Calculated properties

| crystal | symmetry | system | method | result |
|---|---|---|---|---|
| rhombohedral indium oxide In2O3 | R-3 | +3.6% shear strain between [0001] and [11-20] | r²SCAN | ⟨d_NN⟩ 2.117 Å; minimum first-shell distance around O 2.104 Å; longest O bond length in the first coordination shell 2.365 Å |
| orthorhombic titanium nickel silicide Ti3NiSi4 | Pmc2_1 | +1% biaxial strain in the (001) plane, other dimensions held | GGA-PBE | ⟨d_NN⟩ 2.456 Å; minimum first-shell distance around Si 2.397 Å; longest Si bond length in the first coordination shell 2.802 Å |